DFT results

Crystal & Space group & System & Functional & Remark & Threshold defect concentration (lowering the lattice thermal conductivity at 300 K by 10%) [cm⁻³] & Threshold defect concentration (lowering the lattice thermal conductivity at 300 K by 50%) [cm⁻³] \\
\hline
3C-SiC & F-43m & Ag on Si's site, neutral, 3 unpaired electrons & r2SCAN + T-matrix and Boltzmann transport & this method missed its lab check; leaves out scattering by the defect's spin or reorientation; may not be converged in the phonon mesh & 2.3e+18 & 5.8e+19 \\